Calculated properties

rhombohedral La2NiMnO6(10-11) slab [#148]
functional: r2SCAN
surface energy: 1.58 J/m2

KYSiS4 [P21], (001) surface
functional: r2SCAN
surface energy: 0.18 J/m2

V8N(31-1) slab [#12]
functional: r2SCAN
surface energy: 2.90 J/m2

ZnSn(BO3)2(01-12) slab [#148]
functional: r2SCAN
surface energy: 1.01 J/m2

Cu2CdSnSeS3(100) slab [#8]
functional: r2SCAN
remark: may be polar
surface energy: 0.48 J/m2

In2Sn5Bi2(100) slab [#12]
functional: RPBE
surface energy: 0.13 J/m2

ZrTi7O16(011) slab [#1]
functional: r2SCAN
surface energy: 1.08 J/m2

Ba3O(021) slab [#67]
functional: r2SCAN
surface energy: 0.26 J/m2

Zn2SnO4 [R-3], (10-10) surface
functional: r2SCAN
surface energy: 0.75 J/m2

Ta5Te2(001) slab [#139]
functional: r2SCAN+rVV10
surface energy: 0.27 J/m2

MgCdSe2(112) slab [#115]
functional: r2SCAN
surface energy: 0.45 J/m2

LiBa4CuO4(CO3)2 [I-42m], (101) surface
functional: r2SCAN
surface energy: 0.63 J/m2